Calculated properties

DFT-PBEsol run on Al3Sc (space group Pm-3m), randomly distributed H interstitials, defect-to-lattice-site ratio 12.0:100, DFT site search used to set the initial position (remark: the interstitials may not be on their most stable site) finished: mass per unit volume = 3.04 g cm⁻³, relative volume difference from the pristine crystal with the same number of sites (uncertain by 0.5 percentage points or more) = 1.9 %